Calculated properties

formula, method, remark, result
"a (10-13) grain boundary in Ru, second form, with S in hole 1", PET-MAD (a learned potential), -, segregation energy per defect 0.18 eV; excess free volume 0.652 angstrom
"B for Si in plane 1 (site 2, with 1 Ti and 4 Si as neighbours) at a contact of amorphous Ti0.33Si0.67 on Si, sample 3", r2SCAN meta-GGA, -, added volume ΔV from the dopant -18.5 Å³; energy left over after taking out the dopant atom 0.0011 eV; magnitude of the volume change remaining once the dopant is removed 0.078 Å³
O2 on Co(0001) with 3/8 ML of preadsorbed O away from the pair, the mean of r2SCAN and BEEF-vdW, -, activation energy for O2 dissociation 0.00 eV; O2 dissociative chemisorption energy -2.50 eV; surface work function φ prior to O2 adsorption 6.26 eV
"substitutional Ga on Si site 3 of plane 2, with 4 Si nearest neighbors, in sample 4 of an amorphous Ni0.50Si0.50 contact to Si", r2SCAN meta-GGA, -, added volume ΔV from the dopant -0.276 Å³; energy left over after taking out the dopant atom 0.0021 eV; magnitude of the volume change remaining once the dopant is removed 0.18 Å³
a Σ3(112) grain boundary in W with O in hole 1, "HSE06 (our DFT code, on a learned potential's structure, mesh ang: 32)", -, segregation energy per defect -1.69 eV
zirconium (0001) surface with adsorbed O from an O2 exposure of 31 × 10⁻⁶ Torr·s at 400 K, kinetic Monte Carlo on the mean of r2SCAN and BEEF-vdW, a bulk oxide is more stable, O coverage 0.83 ML
"Σ13(134) molybdenum grain boundary containing a monovacancy at the compressed site, C substituted at the spacious site and one O atom in interstitial void 3", "PET-MAD (a learned potential, grain ang: 13, relaxed ang: 9)", -, segregation energy per defect -1.40 eV; grain boundary energy 0.75 J/m²; excess free volume 1.14 angstrom
"B dopant occupying void site 2, surrounded by 3 Hf and 5 Si atoms, in the film of amorphous-Hf0.50Si0.50-on-Si contact sample 3", "HSE06 (VASP, unrelaxed)", -, segregation energy E_seg from the bulk -1.07 eV; change in n-type Schottky barrier height 0.089 eV
oxygen on Pt(111) at +4% strain, the mean of r2SCAN and BEEF-vdW, -, oxygen adsorption energy for the coverage step from 1/2 to 1 ML -0.03 eV; ΔE_swap of the top two layers with O adsorbed 0.00 eV/atom
Si/amorphous Ti0.50Si0.50 interface (sample 14) with S in place of Si at site 2 of layer 2 (neighboring atoms: 2 Ti and 3 Si), a tunnelling model on HSE06 + SOC, -, log10 of the specific contact resistivity in Ω·cm² -8.51
"substitutional S on Si site 1 (3 Ge and 1 Si neighbors) in layer 3 of the a-Ti0.33(Si,Ge)0.67/Si0.5Ge0.5 interface (sample 4)", r2SCAN meta-GGA, -, added volume ΔV from the dopant 3.09 Å³; energy left over after taking out the dopant atom 0.0028 eV; magnitude of the volume change remaining once the dopant is removed 0.12 Å³
"interfacial Si diffusion step in Ge-substituted Si(001)/SiO2 model A (route Si³⁺–Ge–Si⁴⁺, Ge at the O position, across #2, θ(Si–O–Si) = 124°)", "r2SCAN (CP2K, relaxed, basis: TZVP, force limit: 0.025)", -, reaction energy of the hop 0.190 eV
"S hopping along Ge(for Si⁰)-Si¹⁺-O at a Si(110)/SiO2 interface, model C (entry 45: Si-Si 2.39 Å, Si-O-Si 141°)", HSE06 hybrid DFT, -, formation energy with the atom's chemical potential taken in crystalline Si -0.58 eV; reaction energy of the hop 1.34 eV; E_m 1.72 eV
O adlayer on a monolayer Tc film on the Au(111) substrate, "HSE06 (our DFT code, free layers: 2, k points: 12, layers: 4)", -, adsorption energy E_ads of O at 1/4 monolayer -4.58 eV; ΔΦ at 1/4 ML -0.48 eV
oxygen chemisorbed on a one-atom-thick rhodium overlayer on the (111) face of platinum at -1.3 percent strain, "r2SCAN (VASP, four layers)", -, adsorption energy E_ads of O at 1/4 monolayer -2.67 eV; ΔΦ at 1/4 ML 0.38 eV
"H hopping along Si⁰-Si³⁺-O at a Si(001)/SiO2 interface, model B (entry 54: Si-Si 2.34 Å, Si-O-Si 153°)", "HSE06 (CP2K, on relaxed structures)", -, formation energy with the atom's chemical potential taken in crystalline Si -0.02 eV
chemisorbed O on 1 ML Pd/Pt(111) after dosing 10 L of O2 at 450 K, kinetic Monte Carlo on r2SCAN (VASP), -, O coverage 0.12 ML
insertion of Al(SiH3) into the H3Si–OCH3 bond, CCSD(T) at the basis limit, -, insertion barrier relative to separated reactants -15.85 kJ/mol; Δ_rE -172.88 kJ/mol
"wide sample 5 of the contact of amorphous Ti0.50Si0.50 on silicon with Si replaced by P at plane 3, site 4 (4 Si neighbours)", r2SCAN meta-GGA, -, added volume ΔV from the dopant -2.78 Å³; energy left over after taking out the dopant atom 0.0032 eV; magnitude of the volume change remaining once the dopant is removed 0.44 Å³
"arsenic impurity in a cavity of the amorphous Ti0.50(Si,Ge)0.50 overlayer at its contact with the Si0.5Ge0.5 substrate (site 1, neighbouring 1 Ti, 4 Ge and 4 Si, sample 3)", HSE06 + SOC, -, segregation energy E_seg from the bulk -0.95 eV; change in n-type Schottky barrier height 0.052 eV
"In impurity occupying Si site 1 in the amorphous Co0.50Si0.50 contact film on Si (sample 1, neighbouring atoms: 4 Co and 2 Si)", r2SCAN meta-GGA, -, added volume ΔV from the dopant -2.38 Å³; energy left over after taking out the dopant atom 0.15 eV; magnitude of the volume change remaining once the dopant is removed 8.2 Å³
"oxygen on a monolayer of Rh on Ir(111), after 300 L of O2 at 210 K", kinetic Monte Carlo on r2SCAN (VASP), -, O coverage 0.49 ML
Ir Σ11(113) grain boundary with P at interstitial site 1, r2SCAN meta-GGA, -, excess free volume 0.993 angstrom; specific GB resistivity γ 0.659 fΩ m²
niobium (110) surface with adsorbed O from an O2 exposure of 33.6 × 10⁻⁶ Torr·s at 450 K, kinetic Monte Carlo on r2SCAN (VASP), -, O coverage 0.52 ML